DFT results

Crystal	Theory	Remark	Result
junction between Ge and Si0.15625Ge0.71875Sn0.125, strained to Si0.03Ge0.97 (001)	HSE06+SOC	-	hole barrier from the first layer into the second -0.112 eV; calculated first layer's gap 0.715 eV
junction between Ga0.8125Al0.1875N and In0.0625Al0.125Ga0.8125N, strained to Ga0.8125Al0.1875N (0001)	HSE06+SOC	this method failed a lab check: barrier for holes	hole barrier from the first layer into the second -0.140 eV
junction between KSb0.75Ta0.25O3 and KNbO3, strained to SrTiO3 (001)	a dielectric-dependent hybrid+SOC	-	hole barrier from the first layer into the second -0.551 eV; calculated first layer's gap 3.58 eV; calculated second layer's gap 2.98 eV
junction between K0.5Na0.5Ta0.5Nb0.5O3 and La0.5Bi0.5Ga0.25Sc0.75O3, strained to SrTiO3 (001)	a dielectric-dependent hybrid+SOC	-	hole barrier from the first layer into the second -1.08 eV; calculated first layer's gap 3.52 eV; calculated second layer's gap 3.71 eV
In0.625Al0.375P/In0.3125Al0.6875P on In0.625Al0.375P(001)	HSE06+SOC	-	hole barrier from the first layer into the second 0.0253 eV; calculated second layer's gap 1.94 eV
PbSnO3/K0.5Na0.5SbO3 on KTaO3(001)	a dielectric-dependent hybrid+SOC	-	hole barrier from the first layer into the second 0.932 eV; calculated first layer's gap 3.18 eV; calculated second layer's gap 1.95 eV
junction between SrTi0.5Sn0.5O3 and SrTiO3, strained to SrTi0.5Sn0.5O3 (001)	a dielectric-dependent hybrid+SOC	-	hole barrier from the first layer into the second -0.647 eV; calculated first layer's gap 5.25 eV; calculated second layer's gap 3.39 eV
junction between SrTiO3 and SrGeO3, strained to SrTiO3 (001)	a dielectric-dependent hybrid+SOC	-	hole barrier from the first layer into the second 0.143 eV; calculated first layer's gap 3.45 eV; calculated second layer's gap 2.21 eV
GaSb/Hg0.4375Cd0.5625S0.6875Te0.3125 on InAs(110)	HSE06+SOC	-	hole barrier from the first layer into the second 0.928 eV; calculated first layer's gap 0.619 eV; calculated second layer's gap 0.657 eV
junction between SrZrO3 and SrSn0.25Zr0.75O3, strained to KTaO3 (001)	a dielectric-dependent hybrid+SOC	-	hole barrier from the first layer into the second 0.0727 eV; calculated first layer's gap 5.90 eV; calculated second layer's gap 6.43 eV
junction between PbHfO3 and Pb0.5Ca0.5HfO3, strained to PbHfO3 (001)	a dielectric-dependent hybrid+SOC	-	hole barrier from the first layer into the second -0.132 eV; calculated first layer's gap 3.48 eV; calculated second layer's gap 4.42 eV
junction between AlSb0.125P0.875 and Mg0.875Hg0.125S, strained to Ge (110)	HSE06+SOC	-	hole barrier from the first layer into the second 1.80 eV; calculated first layer's gap 1.68 eV; calculated second layer's gap 3.42 eV
La0.5Y0.5Al0.5In0.5O3/Ba0.5Sr0.5TiO3 on NdGaO3(001)	a dielectric-dependent hybrid+SOC	-	hole barrier from the first layer into the second -0.491 eV; calculated first layer's gap 6.42 eV; calculated second layer's gap 3.30 eV
β-Al0.25Ga1.75O3/β-Ga2O3 on β-Al0.25Ga1.75O3(001)	a dielectric-dependent hybrid+SOC	this method failed a lab check: barrier for holes	hole barrier from the first layer into the second -0.0134 eV
junction between NaSbO3 and NaTaO3, strained to SrTiO3 (001)	a dielectric-dependent hybrid+SOC	-	hole barrier from the first layer into the second -0.369 eV; calculated first layer's gap 3.32 eV; calculated second layer's gap 4.46 eV
Sr0.5Pb0.5ZrO3/Ba0.5Sr0.5ZrO3 on PbZrO3(001)	a dielectric-dependent hybrid+SOC	-	hole barrier from the first layer into the second 1.17 eV; calculated first layer's gap 4.34 eV; calculated second layer's gap 5.49 eV
junction between SrHfO3 and BiLu0.75Sc0.25O3, strained to BiLu0.75Sc0.25O3 (001)	a dielectric-dependent hybrid+SOC	-	hole barrier from the first layer into the second -1.21 eV; calculated first layer's gap 6.39 eV; calculated second layer's gap 3.55 eV
junction between Zn0.9375Cd0.0625O and ZnO, strained to GaN (0001)	HSE06+SOC	this method failed a lab check: barrier for holes	hole barrier from the first layer into the second 0.0235 eV
junction between Si and Sn0.09375Si0.90625, strained to Sn0.09375Si0.90625 (110)	HSE06+SOC	-	hole barrier from the first layer into the second -0.169 eV; calculated first layer's gap 0.983 eV
junction between Al0.875In0.125N and Ga0.625Al0.375N, strained to In0.1875Al0.8125N (0001)	HSE06+SOC	this method failed a lab check: barrier for holes	hole barrier from the first layer into the second -0.244 eV
KTaO3/KNb0.75Sb0.25O3 on SrTiO3(001)	a dielectric-dependent hybrid+SOC	-	hole barrier from the first layer into the second 0.0790 eV; calculated first layer's gap 3.85 eV; calculated second layer's gap 3.34 eV